Q: What does harmonic transition-state theory on r2SCAN+rVV10//rev-vdW-DF2 give for the reaction Al(C2H5)3* → Al(C2H5)2* + C2H5* on Al/Ni-terminated NiAl(110) precovered with 1.2 iPr-amd per nm² (1.64 nm² cell, iPr-amd: N,N'-diisopropylacetamidinate) (remark: the same calculation in rev-vdW-DF2 missed its lab check on clean surfaces' barriers; the layer rearranges into a higher form than its reference, and a lower one may exist; an earlier saddle may be higher; may be too fast, as any rise to the separated fragments isn't counted)?
A: The log10(k1/s⁻¹), forward step, T = 200 °C is 10.3, the log10(k1/s⁻¹), forward step, T = 300 °C is 10.7 and the log10(k1/s⁻¹), forward step, T = 400 °C is 11.0.